Calculated properties

WMo₂GeSi₅ (space group Cm, no. 8) | LDA (VWN) (remark: doubtful: it includes the strain energy of another functional's geometry) | E_mix (ref. W₃GeSi₅ and Mo₃GeSi₅, both Cm): -3.739 meV/atom